Computed values

tetragonal Ti4MoGe3 in I4/mcm, No. 140 / r²SCAN / bulk modulus K 159 GPa
tetragonal Pr4SbTe3 in I4/mmm, No. 139 / r²SCAN / bulk modulus K 59 GPa
tetragonal Ga4SnSb2Se in I-4, No. 82 / r²SCAN / bulk modulus K 51 GPa
Ga4SnO8 in C2/m / r²SCAN / bulk modulus K 165 GPa
cubic Ca6GeO8 in Fm-3m, No. 225 / r²SCAN / bulk modulus K 116 GPa
Gd2SCl4 in C2/c / r²SCAN / bulk modulus K 51 GPa
orthorhombic Zn3SeS2 in Imm2, No. 44 / r²SCAN / bulk modulus K 74 GPa
K3Tb(PO4)2 in P21/m / r²SCAN / bulk modulus K 61 GPa
monoclinic TeSeO4 in Cc, No. 9 / r²SCAN+rVV10 / bulk modulus K 37 GPa
tetragonal Ti5Ir3 in P4/mmm, No. 123 / r²SCAN / bulk modulus K 201 GPa
triclinic ordered Hf0.75Ti0.25O2 in P-1, No. 2 / r²SCAN / bulk modulus K 191 GPa
tetragonal Zr2GaSb3 in P-4m2, No. 115 / r²SCAN / bulk modulus K 97 GPa
rhombohedral NiPtF6 in R-3, No. 148 / r²SCAN+rVV10 / bulk modulus K 60 GPa
cubic TaAl7 in Fm-3m, No. 225 / r²SCAN / bulk modulus K 114 GPa
tetragonal Y2BeC2 in I4/mmm, No. 139 / r²SCAN+rVV10 / bulk modulus K 112 GPa
orthorhombic Ra2IrO5 in Pnma, No. 62 / r²SCAN+rVV10 / bulk modulus K 92 GPa
monoclinic Sr2ZnTeO6 in P21/c, No. 14 / r²SCAN / bulk modulus K 139 GPa
cubic Sr3B2N4 in Pm-3m, No. 221 / r²SCAN+rVV10 / bulk modulus K 80 GPa
trigonal SrZnO2 in P3121, No. 152 / r²SCAN / bulk modulus K 102 GPa
YZrPd6 in P4/mmm / r²SCAN / bulk modulus K 159 GPa
monoclinic Na2In2SiS6 in Cc, No. 9 / r²SCAN+rVV10 / bulk modulus K 26 GPa
orthorhombic Ni6SiB2 in Immm, No. 71 / PBEsol / bulk modulus K 246 GPa
La3Pd3Al in Cmcm / r²SCAN / bulk modulus K 74 GPa
cubic Mg14Ag13 in Pm-3m, No. 221 / r²SCAN / bulk modulus K 69 GPa
triclinic GeSiTe3 in P1, No. 1 / r²SCAN+rVV10 / bulk modulus K 13 GPa
tetragonal Cu5Au6 in I4/mmm, No. 139 / r²SCAN / bulk modulus K 156 GPa
monoclinic Sr2Pt2Si in C2/c, No. 15 / r²SCAN+rVV10 / bulk modulus K 77 GPa
Ca3Si4 in Immm / r²SCAN / bulk modulus K 61 GPa
Nb12Al3C8 in P63/mcm / r²SCAN / bulk modulus K 212 GPa
monoclinic SrRhSi2 in P21/m, No. 11 / r²SCAN / bulk modulus K 102 GPa
PbVO3 in P4mm / r²SCAN+U / bulk modulus K 65 GPa
tetragonal TaW4 in I4/m, No. 87 / r²SCAN / bulk modulus K 296 GPa